DFT results

According to PBEsol ΔSCF on r²SCAN+rVV10 geometries, an N atom (in C6H17HfN2Se; bonded to 2 C and Hf; one of 2 alike) of the adsorbed product of the step O-Hf(NEtMe)3* + H2Se → O-Hf(NEtMe)2(SeH)* + HNEtMe (earlier: Hf(NEtMe)4 binds at O-H and loses NEtMe as HNEtMe) on α-cristobalite SiO2(101) with 4.9 single silanols per nm² (coverage 0.61 per nm²) (remark: not checked against measurements; the product may have lower forms) has a nitrogen 1s core-level shift (CLS) from the N site with 2 C and one Hf as nearest neighbours in an isolated Hf(NEtMe)4 molecule of 0.01 eV.